Simulation summary

| crystal | symmetry | functional | formation energy [eV per atom] |
|---|---|---|---|
| AgAu2Al3O6 | C2/m | DFT-r2SCAN | -2.13 |
| ZnAlMoO4 | P-4m2 | DFT-r2SCAN | -2.35 |